DFT results

Compound & Symmetry & Method & Reflectivity (450 nm) [%] & Reflectivity (550 nm) [%] & Reflectivity (633 nm) [%] & Reflectivity (650 nm) [%] \\
\hline
ZrNiRhGa & I$\bar{4}$m2, tetragonal & r2SCAN meta-GGA & 52 & 57 & 54 & 53 \\
VW$_6$Mo$_5$ & Immm, orthorhombic & r2SCAN meta-GGA & 55 & 55 & 56 & 57 \\
VFeB$_3$ & Cmcm, orthorhombic & r2SCAN meta-GGA & 49 & 50 & 54 & 54 \\
SrCa3Pd2 & C2/m & r²SCAN+rVV10 & 39 & 59 & 64 & 64 \\